When the (11-20) surface of MgCdSSe in P3m1 (12.5 Å film) is calculated with PBE0@PBE, the calculated electronic band gap is 3.44 eV.

When YInN₂(110) in P4/mmm (4.8 Å film) is calculated with PBE (remark: doubtful: the k-mesh, or the interpolation on it, may be too coarse), the N(E_F) is 0.082 states/eV per atom.